First-principles data

The (0001) facet of titanium disulfide (TiS2) (P63/mmc) was studied in optB86b-vdW, where its E_vac − E_VBM equals 6.61 eV. Within r2SCAN+rVV10, the (210) facet of Mg4CdS5 (magnesium cadmium sulfide) (I-4) is found to have an E_vac − E_VBM of 6.58 eV. Within r2SCAN+rVV10, the (010) facet of Zr6VBr11 (zirconium vanadium bromide) (P-1) is found to have an E_vac − E_VBM of 4.61 eV. Within DFT (r2SCAN), the (10-12) facet of Li3LaN2 (lithium lanthanum nitride) (P-3m1) is found to have an E_vac − E_VBM of 2.90 eV.